Compound & Space group & Method & Remark & Enthalpy of formation [eV/atom] \\
\hline
Ti2PtNiSi4 & Pm & PET-OMat-S (machine-learned potential) & - & -0.5 \\
monoclinic Ba$_4$EuAl$_2$Si$_7$ & C2/m, no. 12 & PBE+U & - & -0.4 \\
tetragonal Sc$_2$AlGaP$_4$ & P4/mmm, no. 123 & PET-MAD-S 1.6 (machine-learned potential) & - & -0.9 \\
hexagonal Re$_2$Si & P6$_3$/mmc, no. 194 & LDA & doubtful: it includes the strain energy of another functional's geometry & 0.2 \\
Al2AsSb & P3m1 & PBE+D4 & - & -0.2 \\
triclinic SnGeS$_3$Se & P1, no. 1 & LDA & - & -0.4 \\
trigonal HfMoC & P3m1, no. 156 & WC & doubtful: it includes the strain energy of another functional's geometry & -0.5 \\
NbAlCd2S6 & R3 & MACE-MPA-0 (machine-learned potential) & - & -0.7 \\